{"compound": "amorphous Si3N4 with 4.3 NH2 and 4.3 NH per nm²", "system": "reaction RuO4 → RuO4* (in which the surface's Si-N bond parts) at a full inhibitor layer of HCOOH (bound by HCOOH + NH2* → CHO2* + NH3; 4.3 per nm²), 1.16 nm² cell", "method": "optB88-vdW//r2SCAN+rVV10", "remark": "not checked against measurements; from a constrained structure, not a true saddle; its edge-sharing tetrahedra may be unusually reactive; one patch of a glass that a learned potential made; other bonds change too; the slab has a lower form", "E_TS relative to the separated reactants [eV]": 3.10, "activation barrier from the adsorbed state [eV]": 3.70, "TS energy on the inhibited surface relative to that on the uninhibited surface, each at its best site [eV]": 2.91}
{"compound": "bare Cu(111) surface", "system": "reaction HfCp(NMe2)3 → Hf(C5H5)(NMe2)2* + NMe2* (HfCp(NMe2)3 = (cyclopentadienyl)tris(dimethylamido)hafnium) at a full inhibitor layer of ethanol (bound by EtOH → C2H5O* + ½ H2; 4.7 per nm²), 1.48 nm² cell", "method": "r2SCAN+rVV10", "remark": "not checked against measurements; a surface atom is drawn up, over an unknown barrier; an unconfirmed saddle; includes a rearrangement of the surface; the inhibitors move aside, over an unknown barrier", "E_TS relative to the separated reactants [eV]": 0.80, "activation barrier from the adsorbed state [eV]": 1.38, "TS energy on the inhibited surface relative to that on the uninhibited surface, each at its best site [eV]": 1.57}
{"compound": "methylated amorphous SiO2 (a model of SiOCH), with 2.8 Si-CH3 and 1.4 OH per nm²", "system": "reaction O-[C3H9Si]* + SiH2(NEt2)2 → O-SiH2(NEt2)* + [C3H9Si]NEt2 (SiH2(NEt2)2 = bis(diethylamino)silane) at a full inhibitor layer of (dimethylamino)trimethylsilane (bound by SiMe3(NMe2) + H* → SiC3H9* + C2H7N; 0.7 per nm²), 1.45 nm² cell", "method": "ωB97M-V//r2SCAN+rVV10", "remark": "not checked against measurements; an unconfirmed saddle; one patch of a glass that a learned potential made; the slab may have a lower form", "E_TS relative to the separated reactants [eV]": 0.87, "activation barrier from the adsorbed state [eV]": 1.73}
{"compound": "bare Ru(0001) surface", "system": "reaction HfCpCl3 → C5H4Cl3Hf* + H* (by C-H scission; HfCpCl3 = trichloro(cyclopentadienyl)hafnium) at a full inhibitor layer of aniline (bound by aniline → C6H6N* + ½ H2; 1.9 per nm²), 1.57 nm² cell", "method": "rev-vdW-DF2//r2SCAN+rVV10", "remark": "not checked against measurements", "E_TS relative to the separated reactants [eV]": -1.02, "activation barrier from the adsorbed state [eV]": 1.13, "TS energy on the inhibited surface relative to that on the uninhibited surface, each at its best site [eV]": 0.95, "reaction energy before product desorption, relative to the separated reactants [eV]": -1.51}
{"compound": "amorphous HfO2 surface with an OH density of 6.7 nm⁻²", "system": "reaction O-H* + HfCp(NMe2)3 → O-Hf(C5H5)(NMe2)2* + HNMe2 (HfCp(NMe2)3 = (cyclopentadienyl)tris(dimethylamido)hafnium) at a full inhibitor layer of isopropanol (bound by iPrOH + OH* → C3H7O* + H2O; 5.0 per nm²), 1.19 nm² cell", "method": "r2SCAN+rVV10", "remark": "not checked against measurements; a surface atom is drawn up, over an unknown barrier; from a constrained structure, not a true saddle; one patch of a glass that a learned potential made", "E_TS relative to the separated reactants [eV]": 5.72, "activation barrier from the adsorbed state [eV]": 6.49, "TS energy on the inhibited surface relative to that on the uninhibited surface, each at its best site [eV]": 7.45}
{"compound": "amorphous Al2O3 surface with an OH density of 7.2 nm⁻²", "system": "reaction MoCl5 → MoCl5* (between the inhibitors) at a full inhibitor layer of bis(dimethylamino)dimethylsilane (bound by SiMe2(NMe2)2 + H* → SiC4H12N* + C2H7N; 1.8 per nm²), 1.11 nm² cell", "method": "HSE06-D3(BJ)//r2SCAN+rVV10", "remark": "not checked against measurements; its electronic state is in doubt; one patch of a glass that a learned potential made; the slab has a lower form; the top may be a constrained point on the way into the layer", "E_TS relative to the separated reactants [eV]": -0.52, "activation barrier from the adsorbed state [eV]": 0.14}
{"compound": "bare W(110)", "system": "reaction [C5H7O2]* + MoOCl4 → Cl* + [C5H7O2]MoOCl3* at a full inhibitor layer of acetylacetone (enol) (bound by Hacac → C5H7O2* + ½ H2; 2.7 per nm²), 1.48 nm² cell", "method": "rev-vdW-DF2//r2SCAN+rVV10", "remark": "not checked against measurements; other bonds change too; the top may be a constrained point on the way into the layer", "E_TS relative to the separated reactants [eV]": -0.73}
{"compound": "bare Mo(110)", "system": "reaction TaCl5 → TaCl4* + Cl* at a full inhibitor layer of (dimethylamino)trimethylsilane (bound by SiMe3(NMe2) → SiC5H14N* + ½ H2; 2.0 per nm²), less one molecule per cell,, 1.54 nm² cell", "method": "rev-vdW-DF2//r2SCAN+rVV10", "remark": "not checked against measurements", "E_TS relative to the separated reactants [eV]": -4.47, "activation barrier from the adsorbed state [eV]": 0.01, "reaction energy before product desorption, relative to the separated reactants [eV]": -4.52}